Simulation summary

At the r2SCAN level, SrY2O4 (Pnma) (temperature: 700) shows a lattice thermal conductivity along c at 700 K by the Boltzmann equation in r2SCAN of 1.52 W/(m K).